Simulation summary

- Si: the Si(001) surface with 1 C, 1 Ge and 1 H added, structure b05b10: PBEsol energy from the start -0.42 eV
- HfO2: monoclinic HfO2 with 1 C and 4 H added, in charge state +2, structure a8e398: PBEsol energy from the start -4.99 eV